Fe2TiO5 (iron titanium oxide) [C2/c], (31-1) surface plane by r²SCAN => specific surface energy 1.17 J m-2
Bi2In4Se9 [P21/m], (100) surface by r2SCAN+rVV10 => specific surface energy 0.41 J m-2
In4As3P (122) [Pmm2] by r2SCAN+rVV10 => specific surface energy 0.73 J m-2
TiNiZn2 intermetallic [F-43m], (100) surface plane, no spin by r²SCAN => specific surface energy 2.01 J m-2
Nb4Ga2C [F-43m], (110) surface by r²SCAN => specific surface energy 2.37 J m-2
La7HoAg8O16 [P-1], (1-12) surface by r²SCAN => specific surface energy 0.58 J m-2
Zr4Pt2N (zirconium platinum nitride) [Fd-3m], (110) surface plane by r²SCAN => specific surface energy 2.18 J m-2
SnGe11N16 (101) [Pm] by r²SCAN (remark: may be polar) => specific surface energy 1.70 J m-2
Ti3VAl2N2 (titanium vanadium aluminum nitride) [P3m1], (10-11) surface plane by r²SCAN => specific surface energy 2.02 J m-2
UTi3Tc4 [Pmmm], (111) surface by r²SCAN => specific surface energy 2.34 J m-2
Ca3Ga4O9 (calcium gallium oxide) [Cmm2], (110) surface plane by r²SCAN => specific surface energy 1.35 J m-2
CrRu3 [P63/mmc], (20-21) surface by r²SCAN => specific surface energy 2.79 J m-2